First-principles data

compound & theory & conduction band lineup (YOBr measured from WS2) [eV] \\
\hline
YOBr/WS2 van der Waals heterostructure & r²SCAN+rVV10 with HSE06 band edges & 1.65 \\